DFT results

PbAs2Sb2O9 [I4/mmm] by MACE-MPA-0 (machine-learned potential) (remark: without LO-TO splitting) => highest optical phonon frequency at Γ 783 1/cm
HfTa2C3 [Immm] by PET-OMAD-S (machine-learned potential) => GH 162.1 GPa, isotropic Young's modulus in the Voigt–Reuss–Hill (VRH) scheme 408.2 GPa
WMoS4, two-dimensional (2D) nanosheet, +3% biaxial strain in its plane by GFN1-xTB (tight binding) => frequency of the lowest Γ-point optical mode (negative values denote imaginary frequencies) 108.9 1/cm
CSi2 [P-3m1, No. 164] by Tersoff (force field) => V/N 12.8 Å³/atom
Eu2Au12As6P [P-3] by PBE+U => a 10.09 angstrom, lattice parameter c 4.971 angstrom
GaAuCa2O4 [P4/mmm, No. 123] by MACE-MPA-0 (machine-learned potential) => bulk elastic modulus 98 GPa
NbAs [P-6m2, No. 187] by PBEsol => E_form -0.74 eV/atom
TiSrBaO4 [I4mm, No. 107] by r2SCAN => V/N 14.6 Å³/atom
Cd3Zn2S3Se2 [Cm] by PBEsol => CBM effective mass 0.10 m₀
Al2Co [P-3m1, No. 164] by PBEsol => frequency of the lowest Γ-point optical mode (negative values denote imaginary frequencies) 173.5 1/cm
rock-salt AgBr, +0.5% biaxial strain in the (111) plane by AM05 => strain energy per atom 0.076 meV/atom, mean in-plane stress σ∥ (positive = tensile) 0.100 GPa
KBiGe2P4 [I-4] by HSE06@PBE => calculated minimum direct band gap 0.864 eV